formula & case & method & remark & ∫(ρ↑ − ρ↓) dV over the atom's Voronoi cell [electrons] \\
\hline
Si & interstitial Sc atom (Sc$_{\mathrm{i}}$), charge 0, spin 3/2, about Td symmetry, nucleus: Si with 4 Si at 2.32 to 2.45 Å and 1 Sc at 2.51 Å, 2.51 Å from the atom with the most spin, mean of 4 alike & PBEsol on HSE06 geometries & the ground state is unsure; sensitive to the k-mesh & 0.057 \\